## diamond cubic elemental silicon (Fd-3m), substitutional Re dopant, charge 0, spin 1/2, about D2d symmetry, nucleus: Si with 3 Si at 2.36 to 2.37 Å and 1 Re at 2.37 Å, 2.37 Å from the atom with the most spin, mean of 4 alike
PBEsol on HSE06 geometries results
remark: another electronic state than HSE06's; not a gapped ground state in this method
∫(ρ↑ − ρ↓) dV over the atom's Voronoi cell: 0.002 electrons

## disilicon dinitride oxide (Si2N2O) (Cmc21), C replacing N, charge 0, spin 1/2, about C1 symmetry, nucleus: Si with 1 O at 1.62 Å and 3 N at 1.71 to 1.73 Å, 4.42 Å from the atom with the most spin
DD-PBE0 on HSE06 geometries results
∫(ρ↑ − ρ↓) dV over the atom's Voronoi cell: 0.002 electrons

## monoclinic hafnium(IV) oxide, La-H pair (La_{Hf}–H_{i}), charge -1, spin 1/2, about C1 symmetry, nucleus: Hf with 7 O at 2.07 to 2.27 Å, 3.15 Å from the atom with the most spin
DD-PBE0 on HSE06 geometries results
remark: this charge is never the stable one
∫(ρ↑ − ρ↓) dV over the atom's Voronoi cell: 0.184 electrons

## quartz (silicon(IV) oxide) (P3221), As-C pair (As_{Si}–C_{Si}), charge 0, spin 1/2, about C1 symmetry, nucleus: Si with 4 O at 1.61 to 1.62 Å, 3.18 Å from the atom with the most spin
DD-PBE0 on HSE06 geometries results
remark: this charge is never the stable one
∫(ρ↑ − ρ↓) dV over the atom's Voronoi cell: 0.005 electrons

## 4H-SiC (P63mc), Co on Si's site, 4H polytype, charge -2, spin 3/2, on the hexagonal site of Si, about C3v symmetry, nucleus: Co with 4 C at 2.02 to 2.03 Å, part of the defect and with the most spin
r2SCAN on HSE06 geometries results
∫(ρ↑ − ρ↓) dV over the atom's Voronoi cell: 2.296 electrons

## hafnium(IV) silicate (HfSiO4) (I41/amd), oxygen divacancy (Vac_{O}–Vac_{O}), charge -1, spin 1/2, about C1 symmetry, nucleus: Hf with 6 O at 2.13 to 2.58 Å, with the most spin
PBEsol on HSE06 geometries results
remark: this charge is never the stable one
∫(ρ↑ − ρ↓) dV over the atom's Voronoi cell: 0.290 electrons

## monoclinic zirconium(IV) oxide (P21/c), N-vacancy pair (N_{O}–Vac_{O}), charge 0, spin 1/2, on the O site with 4 Zr at a mean 2.21 Å and the O site with 3 Zr at a mean 2.09 Å, about C1 symmetry, nucleus: Zr with 6 O at 2.08 to 2.28 Å and 1 N at 2.21 Å, 6.23 Å from the atom with the most spin
r2SCAN on HSE06 geometries results
∫(ρ↑ − ρ↓) dV over the atom's Voronoi cell: 0.009 electrons

## beta-Si3N4 (P63/m), Y on Si's site, charge 0, spin 1/2, about Cs symmetry, nucleus: Si with 4 N at 1.65 to 1.78 Å, 3.72 Å from the atom with the most spin, mean of 2 alike
HSE results
∫(ρ↑ − ρ↓) dV over the atom's Voronoi cell: 0.000 electrons
spin-up minus spin-down p occupation in the atom's PAW sphere: -0.001 electrons
d-orbital spin population in the atom's PAW sphere: 0.001 electrons

## α-Al2O3 (R-3c), C on O's site, charge 0, spin 1, about C2 symmetry, nucleus: Al with 5 O at 1.83 to 2.06 Å and 1 C at 2.09 Å, 2.09 Å from the atom with the most spin, mean of 2 alike
DD-PBE0 on HSE06 geometries results
∫(ρ↑ − ρ↓) dV over the atom's Voronoi cell: 0.064 electrons

## anatase TiO2 (I41/amd), Y on Ti's site, charge +1, spin 1, about D2d symmetry, nucleus: Y with 6 O at 2.14 to 2.33 Å, part of the defect, 2.33 Å from the atom with the most spin
PBEsol on HSE06 geometries results
remark: a lower, rearranged state exists
∫(ρ↑ − ρ↓) dV over the atom's Voronoi cell: -0.002 electrons

## rutile tin(IV) oxide (P42/mnm), Ti replacing Sn, charge +1, spin 1/2, about C2v symmetry, nucleus: Sn with 6 O at 2.06 to 2.09 Å, 3.73 Å from the atom with the most spin, mean of 2 alike
DD-PBE0 on HSE06 geometries results
∫(ρ↑ − ρ↓) dV over the atom's Voronoi cell: 0.000 electrons

## carbon (C) (Fd-3m), substitutional Cu dopant, charge -1, spin 1, about C2v symmetry, nucleus: C with 4 C at 1.54 to 1.56 Å, 2.86 Å from the atom with the most spin, mean of 2 alike
r2SCAN on HSE06 geometries results
∫(ρ↑ − ρ↓) dV over the atom's Voronoi cell: 0.009 electrons